[PBEsol+SOC] MnBr2 [#186]: net magnetization = 1.67 μB/atom
[mBEEF] LaIrPdGa2 [#129], neutral V_Pd, pure-element reservoirs, 30-atom supercell (remark: doubtful: it includes the strain energy of another functional's geometry): formation energy = 1.83 eV
[PBEsol] (11-20)-oriented Ru2Rh2Co3 surface [#160], 3.9 Å thick: surface energy = 2.84 J/m²
[LDA] Pb2FeBiO6 [C2/m], (010) surface, 8.5 Å film (remark: not the ground state): largest local spin magnetic moment μ_spin = 3.787 μ_B